- InGaZnO4 (amorphous, quench rate = 270 K/ps), Zn atom (bonded to 3 O; to 4 O without the defect; 2.68 Å from the defect) at an O vacancy (charge +2; the missing O was bonded to 1 In and 2 Zn; nearest metals Zn at 2.6 Å, Zn at 2.7 Å, In at 3.1 Å, Zn at 3.5 Å and Ga at 3.6 Å): r2SCAN (remark: not checked against measurements; a learned potential made the glass; includes a lasting rearrangement of the glass; without the cell's charged background, about 0.2 eV higher per unit of positive charge; with the core hole its sign may differ) initial-state chemical shift of the Zn 1s binding energy from its mean in the defect-free film 0.84 eV, initial-state zinc 1s core-electron binding energy minus that of the same atom without the defect 0.76 eV
- amorphous oxide with a metal composition of In:Ga:Zn = 4:2:3, Zn atom (neighbours O at 1.80, 1.87 and 1.97 Å; nearest metal In at 2.99 Å), defect-free quenched configuration #1: r2SCAN (remark: not checked against measurements; a learned potential made the glass) initial-state chemical shift of the Zn 1s binding energy from its mean in the defect-free film 0.86 eV
- amorphous oxide with a metal composition of In:Ga:Zn = 1:3:6, Zn atom (bonded to 3 O; to 4 O without the defect; 1.66 Å from the defect) at an O vacancy (charge 0; the missing O was bonded to 4 Zn; nearest metals Zn at 1.6 Å, Zn at 1.7 Å, Zn at 1.8 Å, Zn at 1.9 Å and Zn at 2.7 Å): r2SCAN (remark: not checked against measurements; a learned potential made the glass; with the core hole its sign may differ) initial-state chemical shift of the Zn 1s binding energy from its mean in the defect-free film 0.94 eV, initial-state zinc 1s core-electron binding energy minus that of the same atom without the defect 0.96 eV
- indium zinc oxide (amorphous, 1 In per 3 Zn), Zn atom (bonded to 4 O; 3.46 Å from the defect) at interstitial H (charge -1; as a hydroxyl; nearest metals Zn at 2.4 Å, Zn at 2.4 Å, In at 2.5 Å, In at 2.6 Å and Zn at 3.4 Å): r2SCAN (remark: not checked against measurements; a learned potential made the glass; it may ionize in a larger cell; metals trap two of the electrons, and in HSE06 such forms are almost never as stable as charge +1; without the cell's charged background, about 0.2 eV higher per unit of positive charge; with the core hole its sign may differ) initial-state chemical shift of the Zn 1s binding energy from its mean in the defect-free film -0.50 eV, initial-state zinc 1s core-electron binding energy minus that of the same atom without the defect -0.12 eV
- amorphous In-Ga-Zn oxide (In:Ga:Zn = 1:1:4), Zn atom (bonded to 4 O; 2.51 Å from the defect) at interstitial H (charge +1; as a hydroxyl; nearest metals Ga at 2.5 Å, Zn at 2.5 Å, Zn at 2.6 Å, Zn at 2.7 Å and In at 2.8 Å): r2SCAN (remark: not checked against measurements; a learned potential made the glass; without the cell's charged background, about 0.2 eV higher per unit of positive charge; with the core hole its sign may differ) initial-state chemical shift of the Zn 1s binding energy from its mean in the defect-free film 0.14 eV, initial-state zinc 1s core-electron binding energy minus that of the same atom without the defect 0.12 eV
- amorphous In-Zn oxide (In:Zn = 1:1), Zn atom (bonded to 4 O; 3.45 Å from the defect) at an O vacancy (charge 0; the missing O was bonded to 3 In and 1 Zn; nearest metals Zn at 1.9 Å, In at 2.1 Å, In at 2.2 Å, In at 2.7 Å and Zn at 3.3 Å): r2SCAN (remark: not checked against measurements; a learned potential made the glass; the structure isn't a minimum in HSE06; it may ionize in a larger cell; with the core hole its sign may differ) initial-state chemical shift of the Zn 1s binding energy from its mean in the defect-free film -0.30 eV, initial-state zinc 1s core-electron binding energy minus that of the same atom without the defect -0.05 eV